* CdBe₃S₃Se (Pmm2): DFT-r2SCAN volume 17 Å³ per atom
* Ga₃Al₂AsSb₄ (R3m), -0.8% uniaxial strain along [0001]: PET-MAD-S 1.6 (machine-learned potential) volume 28 Å³ per atom